First-principles data

r2SCAN+SOC predicts that Pd4Pt3Hf in Immm (remark: doubtful: it includes the strain energy of another functional's geometry) has a formation enthalpy of -0.6 eV per atom.

DFT-r2SCAN predicts that ZrTa2NbN4 in P4mm has a density of states within about 0.2 eV of the Fermi energy of 0.403 states/eV per atom.